crystal & case & functional & remark & E_sol, Nd from hexagonal Nd2O3, monoclinic ZrO2 given off [eV per Nd] \\
\hline
vacuum-separated ZrO2 (001) slab containing 6 cation planes and constructed from the non-centrosymmetric orthorhombic structure (space group Pca2_1) & polar along c, 1×2 in-plane supercell, 2 ion pairs adsorbed (OH⁻ on the positive side, H⁺ on the negative side), 2 substitutional neodymium on zirconium sites and 1 oxygen vacancy per 53 Å² supercell, dopants in the cation plane nearest the positive polar surface & LDA on r2SCAN+rVV10 geometries & not checked against measurements; includes a lasting rearrangement of the host & -0.557 \\